According to HSE, the (11-1) Na₂CuF₄ surface (P2₁/c, no. 14) (top layer NaF, then F, F, NaF and 2 Cu, from the bulk band edges) has an electron affinity of 2.58 eV.